DFT results

crystal & symmetry & case & functional & remark & result \\
\hline
substoichiometric polar Pca2_1 Hf$_{0.75}$Zr$_{0.25}$O$_2$ with uncompensated oxygen vacancies occupying 3.12% of the O sublattice & - & stress-free, one quasi-random Hf24Zr8O62 cell & HSE06 & not checked against measurements & lattice parameter a 5.249 Å; cell parameter b 5.040 Å; cell length c 5.052 Å \\
gas-phase reaction Ru(tmm)(CO)2 + Si(OH)(CH3)(OSiH3)2 → RuH(OSi(CH3)(OSiH3)2)(tmm)(CO)2 & - & second reactant: a molecular model of a silanol beside a methyl; surface modeled: a low-k organosilicate; tmm: trimethylenemethane & ωB97X-D3(BJ) & - & first reactant's Hirshfeld charge on ruthenium 0.34 e; separation between the H and O atoms of the second reactant's reacting bond 0.96 Å; MBO(H–O) for the reacting bond in the second reactant 0.93 \\
gaseous IrO2I2⁻ & - & singlet, anion of: diiododioxoiridium & r2SCAN-D4//ωB97X-D3(BJ) & - & singlet–triplet electronic energy gap (E$_T$ − E$_S$) 0.64 eV \\
β-Si3N4 & P63/m & Os on Si's site, net spin 1 μB at charge -5 and 0 μB at charge -6 & r2SCAN & an unsure charge correction; such energies were too low in their lab check & vertical photoionization energy for electron emission from charge state -6 0.82 eV; E$_{em}$ for hole capture at q = -6 (vertical, if radiative) 4.17 eV \\
W_Si in TiSi$_2$(111) (C54 phase, Si termination, depth 0.6 Å) & - & axes a < b < c & rev-vdW-DF2 & this method missed its lab check on pure metals; the clean surface is partly reconstructed & reaction energy ΔE for host + W(s) → W-substituted host + Si(s) 2.65 eV; segregation energy E$_{seg}$ with respect to the same type of site at a depth of 4.4 Å (negative if this site is favoured) 0.70 eV \\
cyclopentadiene dehydrogenation (CpH* → (Cp)* + H*) on Ni(111) & - & - & optB88-vdW//rev-vdW-DF2 & the same calculation in rev-vdW-DF2 missed its lab check & activation barrier relative to the adsorbed reactant 0.37 eV; transition-state energy referenced to the vapor-phase reactant -1.26 eV \\
gas-phase EI fragmentation pathway In(SiH$_3$)$_2$ + e⁻ → [In(SiH$_3$)]⁺ + SiH$_3$ + 2e⁻ & - & - & ωB97M-V//ωB97X-D3(BJ) & not checked against measurements & thermochemical reaction threshold ΔE(0 K) 8.47 eV \\
thermal ALD of IrSi on Si-terminated IrSi(011) (axes b < a < c) from Ir(C2H4)2Cp, then Si2Cl6, then H2 & - & doses: 10 Pa for 2 s then 100 Pa for 10 s then 100 Pa for 10 s, with 5 s purges & a mean-field microkinetic model on r2SCAN+rVV10//rev-vdW-DF2 (worse than guessing on published processes) & this model missed its lab check; growth from the precursor alone may be false; the model has no sink for the precursor's carbon, so any that stays limits growth; no growth of IrSi; that may be false, as this functional puts deposition too far uphill & net growth per cycle (GPC) of Ir at 200 °C 0.00 atoms/nm²; net growth per cycle (GPC) of Si at 200 °C 0.00 atoms/nm² \\
the reaction CH3CHCHCH2* → CH2CHCHCH2* + H* on Ir(211) & - & - & optB88-vdW//rev-vdW-DF2 & the same calculation in rev-vdW-DF2 missed its lab check & activation barrier relative to the adsorbed reactant 0.45 eV \\
gas-phase dissociative ionization e⁻ + AlMe2(vinyl) → AlMe2 + C2H3⁺ + 2 e⁻ & - & - & ωB97M-V//ωB97X-D3(BJ) & not checked against measurements & thermochemical reaction threshold ΔE(0 K) 12.46 eV \\
InGaZnO$_4$:Ti (R3m, 11.1% substitution on the Zn site, [Ti] = 1.4×10²¹ cm⁻³) & - & crystal with Ga and Zn in separate layers, periodic array of neutral dopants, at the undoped r2SCAN lattice, no spin-orbit coupling & HSE06 on r2SCAN geometries & not checked against measurements & impurity scattering potential for electrons (rms matrix element times cell volume) at q = 0.73 Å⁻¹ and 1.51 eV from the conduction band edge 19 eV Å³ \\
α-quartz silica & P3$_2$21 & F dopant on an O site paired with a H interstitial, charge 0 & r2SCAN & - & QTAIM charge of a single O atom 4.3 Å away from the defect centre -1.62 e; 2-atom average of the O net atomic charge (Bader) at 4.4 Å from the defect center -1.61 e; QTAIM charge of a single Si atom 4.6 Å away from the defect centre 3.23 e; QTAIM charge of a single Si atom 4.9 Å away from the defect centre 3.23 e \\
gaseous MoCp(CO)2(NO)⁻ & - & doublet, anion of: dicarbonyl(cyclopentadienyl)(nitrosyl)molybdenum & ωB97X-D3(BJ) & - & angle between the Mo–Cp centroid vector and the Mo–N bond 122 deg \\
single Ga atom on freestanding 1T-PtS$_2$ monolayer with two S vacancies at nearest sites on opposite faces & - & - & RPBE on r2SCAN+rVV10 geometries & not checked against measurements; the empty opening is metastable; leaving the opening costs more & ΔE‡ for passage through the sheet from the most stable site 1.17 eV \\
InGaZnO$_4$ in a low-density amorphous state at 5.24 g/cm³ & - & O atom (bonded to 2 In and 2 Zn at 1.97 to 2.26 Å), defect-free, quenched sample 7 & LAK on r2SCAN geometries & such values missed their lab check; a learned potential made the glass & ¹⁷O quadrupolar coupling constant C_Q -1.65 MHz \\
intermetallic Ca$_2$In & Pnma & r2SCAN structure, axes b < a < c & LAK + Boltzmann transport with a constant relaxation time & the same calculation in r2SCAN missed its lab check on Hall coefficients for a constant mean free path & 295 K ordinary Hall coeff. (low field, B along a, − for electrons, + for holes) -7.56 ×10⁻¹⁰ m³/C; weak-field ordinary Hall coefficient at 295 K with the magnetic field along the b axis -6.05 ×10⁻¹⁰ m³/C; normal Hall coefficient at 295 K in a weak magnetic field parallel to c (negative for n-type conduction) -8.73 ×10⁻¹⁰ m³/C; ordinary Hall coefficient R$_0$ in the weak-field limit at 295 K, averaged over directions (negative for electron-like carriers) -7.45 ×10⁻¹⁰ m³/C \\